At the r2SCAN+rVV10 level, one Xe atom in SiO2 (amorphous, low density) (static geometry at the minimum-energy site of one simulation cell, centre 3.6 Å from the closest atom of the guest-free glass, closest contact Xe···O = 3.62 Å) (remark: the glass is a bond-switching model) shows a highest harmonic vibrational wavenumber of the guest in the rigid glass of 40 1/cm, a 2nd highest guest harmonic frequency in the frozen-host approximation of 20 1/cm and a 3rd highest harmonic frequency of the guest (host atoms fixed) of 10 1/cm.
According to r2SCAN+rVV10, one Kr atom in porous organosilicate glass (SiCOH) with two methyl groups to three Si (modelled as Si27C18O45H54) (at one cell's bottleneck, centred 2.56 Å from the nearest atom of the undisturbed glass, closest contact Kr to H 2.92 Å, at the transition state) (remark: the glass is a bond-switching model) has a highest harmonic vibrational wavenumber of the guest in the rigid glass of 60 1/cm and a 2nd highest guest harmonic frequency in the frozen-host approximation of 50 1/cm.